DFT results

ScZr3C (Pm-3m); PBEsol; lowest zone-centre optic mode frequency (negative when imaginary): 136.8 cm^-1
Mo2SiGe (Cmmm, no. 65); r2SCAN; D(E) averaged from about 0.2 eV below to about 0.2 eV above EF: 0.783 states/eV per atom; avg. Fermi velocity vF: 5.490 10⁵ m/s
LiTaN2 (I-42d, no. 122); HSE06; computed minimum vertical band gap: 3.513 eV; directionally averaged hole effective mass (harmonic mean): 1.506 m₀; Hill-averaged shear modulus GH: 46.62 GPa; polycrystalline Young's modulus (Hill): 117.2 GPa; C11: 113.5 GPa; C12: 40.05 GPa
TiAgGa (Amm2); HSE06; volume: 16.4 Å³/atom
LaAuSO2 (P2_1, no. 4), -2.4% biaxial strain parallel to (001); HSE06 (remark: without LO-TO splitting); top zone-centre optical mode: 625 cm^-1
InGa3N2As2 (R3m); PBEsol; D(E) averaged from about 0.2 eV below to about 0.2 eV above EF: 0.255 states/eV per atom
Ni2PtPd (P4/mmm, no. 123); SevenNet-0 (machine-learned potential); volume: 13.4 Å³/atom
TiSn3S3Se5 (P3m1, no. 156); PET-MAD-S 1.6+D3(BJ) (machine-learned potential); formation energy: -0.70 eV per atom
TaAl4 (I4/m, no. 87); PBEsol; volume: 16.0 Å³/atom
BaAgCuAs2 (I-4m2), on the lattice of BaMgCuAs2; r2SCAN; D(E) averaged from about 0.2 eV below to about 0.2 eV above EF: 0.529 states/eV per atom; directionally averaged bare plasma frequency: 4.229 eV; basal-plane Drude plasma energy ħω_p: 4.527 eV; free-carrier plasma energy in the c direction: 3.562 eV; directionally averaged resistivity–mean free path product: 15.30 10⁻¹⁶ Ω m²; bulk resistivity × MFP, basal plane: 13.45 10⁻¹⁶ Ω m²
WPt2 (Immm, no. 71), P = 12 GPa; AM05; volume: 14.4 Å³/atom
KRhTe2 (C2/m, no. 12); HSE06; density: 5.894 g/cm3; average nearest-neighbor distance ⟨dNN⟩: 2.889 Å; average distance between Te and its 3 nearest neighbours: 2.685 Å
RbMgScCl6 (P312, no. 149); PET-OMAD-S (machine-learned potential); volume: 29.2 Å³/atom
La2Ir2Ni (Immm, no. 71); r²SCAN+rVV10; D(E) averaged from about 0.2 eV below to about 0.2 eV above EF: 0.455 states/eV per atom
LiTiPdAl (F-43m, no. 216); PBEsol; bulk elastic modulus: 126 GPa
Cd2In2O5 (R3m, no. 160); MACE-MPA-0 (machine-learned potential); bulk elastic modulus: 117 GPa
Mg2Hg4Se5S (Cm, no. 8); PBEsol; computed energy band gap: 0.26 eV
La2Fe2Al2C (C2/m), +1.6% biaxial strain in the (001) plane; SevenNet-l3i5 (machine-learned potential); elastic strain energy: 4.561 meV atom⁻¹; mean in-plane stress σ∥ (positive = tensile): 2.440 GPa
MgBe3O4 (Cm, no. 8); PBEsol; electron effective mass: 0.48 m₀
Sc2ZnIn (P4/mmm, no. 123), applied [100]–[001] shear of +6.75%; SevenNet-l3i5 (machine-learned potential); elastic strain energy: 8.245 meV atom⁻¹; shear stress τ: 1.957 GPa
ScSO (Cm, no. 8); SevenNet-0 (machine-learned potential); volume: 15.3 Å³/atom
Y6AgAu3In2 (I4mm); HSEsol; computed energy band gap: 0.00 eV
KMg4Sb3 (R-3m, no. 166); PBEsol; volume: 29.9 Å³/atom
Ba2CaNbO6 (C2/m, no. 12), under uniaxial strain of -3% in the [100] direction; PET-MAD-S 1.6 (machine-learned potential); elastic strain energy: 6.418 meV atom⁻¹; longitudinal stress in uniaxial tension (+) or compression (−): -4.478 GPa